First-principles data

Ga$_{3}$Al$_{4}$As$_{7}$ in R3m, ordered R3m structure with 14% unlike-atom pairs | PET-OMAD-S+D3(BJ) (machine-learned potential) | heat of formation: -0.32 eV atom⁻¹
Ca$_{2}$Mn$_{2}$CuO$_{5}$ in Cmmm | PBE+U | heat of formation: -2.19 eV atom⁻¹
CoNiSi$_{2}$ in P4/mmm | DFT (PBEsol) | heat of formation: -0.47 eV atom⁻¹
Ti2PtNiSn2 in R3m | DFT (PBE) | heat of formation: -0.66 eV atom⁻¹
GeSc2Sb2Te7 in P-3m1 | rev-vdW-DF2 | heat of formation: -0.56 eV atom⁻¹
ordered NiSi$_{0.5}$Ge$_{0.5}$ in Pmc2$_{1}$ | DFT (PBEsol) | heat of formation: -0.46 eV atom⁻¹
AlSb in P4/nmm | DFT-LDA | heat of formation: 0.19 eV atom⁻¹; vs measured: AlSb (F-43m): formation enthalpy -50.2 kJ/mol
Al$_{2}$NP in R3m | PBE+D3(BJ) | heat of formation: -0.69 eV atom⁻¹
MgGeZn$_{2}$O$_{4}$ in Cm | MACE-MPA-0 (machine-learned potential) | heat of formation: -1.68 eV atom⁻¹
SiO$_{2}$ in C2/c | DFT (PBE) | heat of formation: -2.81 eV atom⁻¹; vs measured: SiO2 (quartz α): formation enthalpy -910.9 kJ/mol, or -3.1468 eV/atom
In$_{3}$GaAsSb$_{3}$ in Pmm2 | DFT (PBEsol) | heat of formation: -0.09 eV atom⁻¹
AgCu$_{6}$In$_{5}$ in P3m1 | DFT (PBEsol) | heat of formation: 0.20 eV atom⁻¹
ReWS$_{4}$ in P$\bar{6}$m2 | MACE-MPA-0 (machine-learned potential) (remark: doubtful: it includes the strain energy of another functional's geometry) | heat of formation: -0.55 eV atom⁻¹
CuAl4 in I4/mmm | PET-OMat-S (machine-learned potential) | heat of formation: -0.07 eV atom⁻¹
InCuSn$_{2}$ in P$\bar{6}$m2 | DFT (PBE) | heat of formation: 0.05 eV atom⁻¹
Ti7V in P-6m2 | BLYP (remark: doubtful: it includes the strain energy of another functional's geometry) | heat of formation: 0.09 eV atom⁻¹
TaRuNiAl in P4mm | DFT (r2SCAN) | heat of formation: -0.48 eV atom⁻¹
Ge$_{3}$ZrO$_{8}$ in Cmmm | DFT (PBEsol) | heat of formation: -1.70 eV atom⁻¹
CuZnAlBi$_{2}$ in Pmmm | PBE+D3(BJ) | heat of formation: 0.33 eV atom⁻¹
LuFeAl$_{2}$O$_{6}$ in R32 | DFT (r2SCAN) (remark: not the ground state; doubtful: it includes the strain energy of another functional's geometry) | heat of formation: -2.99 eV atom⁻¹
YRuBi in F-43m | vdW-DF2 | heat of formation: -0.28 eV atom⁻¹
ordered PtCd$_{0.5}$Zn$_{0.5}$ in P4/mmm | DFT (r2SCAN) | heat of formation: -0.52 eV atom⁻¹
Ni$_{2}$AuAg in P2/m | revPBE | heat of formation: 0.24 eV atom⁻¹
Ge$_{2}$ZrSiO$_{6}$ in Pmm2 | SevenNet-l3i5 (machine-learned potential) | heat of formation: -2.02 eV atom⁻¹